First-principles data

At the DFT-PBEsol level, rhombohedral ordered Sc0.5In0.5N in R-3m, No. 166 ((10-10) plane strained biaxially by +1.2%) shows a lattice strain perpendicular to the (10-10) planes of -0.695 %.